Computed values

- SiSe in P4₂/ncm: r2SCAN+rVV10 net magnetization 0.00 μB per atom
- Ca₂TaTe₄ in P2/m: DFT-r2SCAN V/N 31.2 Å3/atom
- Cu₃Ga in Pmmn, spin polarisation off: DFT-r2SCAN V/N 12.1 Å3/atom
- HfRuTe₄ in P2₁/m: r2SCAN+rVV10 net magnetization 0.00 μB per atom
- RbKAgBi in Ama2: r2SCAN+rVV10 V/N 36.7 Å3/atom
- (112̄0)-oriented MnPdGa surface in P6₃/mmc: DFT-r2SCAN surface energy γ 1.48 J m⁻²
- ZnBeSe₂ in Pna2₁: DFT-r2SCAN shear modulus of elasticity 41 GPa, Young's modulus (Y) 103 GPa
- Cu3Re2O10 in R-3m: r2SCAN+U net magnetization per magnetic atom after relaxation of the spin directions 0.33 μ_B
- Fe₂Te₃ in C2/m: r2SCAN+rVV10 max. atomic moment 3.05 μ_B, saturation magnetization 0.00 T, absolute spin polarisation at the Fermi level 0.00 %, lowest energy among non-FM spin configurations, referenced to FM -76 meV per magnetic atom
- NiMnS₂ in P1̄: r2SCAN+rVV10 calculated direct band gap 0.19 eV
- InVO₃ in Pm3̄m, double counting: following, bands: pbesol, kelvin: 600: PBEsol+DMFT at 600 K magnetic-ion character at the poorer band edge in DMFT, set to 0 if gapless or if a wide band determines the gap 0.00 %
- SrI2-type CaCl₂: the relaxation of a second structure type (r2SCAN) DFT band gap in the rutile structure 5.92 eV
- WO2I2 in C2/c: r2SCAN+D4 bulk modulus B0 43 GPa
- Cu₂MoTe₅ in P1: r2SCAN+rVV10 volumetric mass density 6.74 g/cm^3, energy above the lowest-energy combination of other phases 86 meV atom⁻¹, cohesive energy Ec 3.41 eV per atom, D(EF) 0.26 per eV per atom
- NbFe₂ in P6₃/mmc: r2SCAN+rVV10 volumetric mass density 8.36 g/cm^3, energy above the lowest-energy combination of other phases 3 meV atom⁻¹, cohesive energy Ec 5.57 eV per atom, D(EF) 0.91 per eV per atom
- Ta₂PtSn₃ in I4/mmm: DFT-r2SCAN net magnetization 0.00 μB per atom
- AgTaSb₂S₆ in Cc: r2SCAN+rVV10 V/N 23.3 Å3/atom
- NaV2O4 in Pnma: r2SCAN+U bulk modulus B0 156 GPa
- CrXeF₆ in P2₁/c: r2SCAN+rVV10 shear modulus of elasticity 9 GPa, Young's modulus (Y) 22 GPa
- LiLuZnWO₆ in P2₁: r2SCANh V/N 10.9 Å3/atom
- Li₅BO₄ in Pbca: DFT-HSE06 calculated band gap Eg 7.60 eV
- Y5Fe2Ni in P3m1: DFT-r2SCAN V/N 26.1 Å3/atom
- RuNF2 in P21/c: r2SCAN+rVV10 volumetric mass density 5.43 g/cm^3, energy above the lowest-energy combination of other phases -59 meV atom⁻¹, cohesive energy Ec 4.63 eV per atom
- Mo₃B in Cmcm: DFT-r2SCAN E_form -0.24 eV per atom
- LaAuSe in Pnma: DFT-HSE06 calculated direct band gap 0.34 eV, calculated electronic band gap Eg with SOC included 0.15 eV
- UZrMo₄ in R3m: DFT-r2SCAN E_form 0.18 eV per atom
- InGa5N4 in C2/m: DFT-r2SCAN V/N 13.8 Å3/atom
- (211)-oriented Ta₆ReAu surface in Pm3̄: DFT-r2SCAN work function Φ 4.06 eV
- LaNi₂Au₃Sb₄ in R3̄m: r2SCAN+rVV10 volumetric mass density 10.44 g/cm^3, energy above the lowest-energy combination of other phases 162 meV atom⁻¹, cohesive energy Ec 3.98 eV per atom, D(EF) 0.52 per eV per atom
- Ni2Si in Pnma: DFT-r2SCAN volumetric mass density 7.56 g/cm^3, cohesive energy Ec 5.19 eV per atom, D(EF) 0.472 per eV per atom; vs observed: density 7.4 g/cm³ (300 K)
- w-BN: DFT-r2SCAN volumetric mass density 3.49 g/cm^3, cohesive energy Ec 6.79 eV per atom; vs observed: density 3.48 g/cm³ (wurtzite, 300 K); BN (zincblende, F-43m): cohesive energy 6.8 eV per atom
- CaF₂ in P6/mmm: DFT-r2SCAN shear modulus of elasticity 37 GPa, Young's modulus (Y) 94 GPa; vs observed: CaF2 (Fm-3m): shear modulus 40.9 GPa (polycrystal), Young's modulus 98.6 GPa (298 K, Irtran 3)